PBEsol run on tetragonal K₂ClF in P4/mmm, No. 123 (remark: doubtful: the cell and its end members may not have kept one structure) finished: mixing energy relative to KCl and KF in the Fm3̄m structure = 103.5 meV atom⁻¹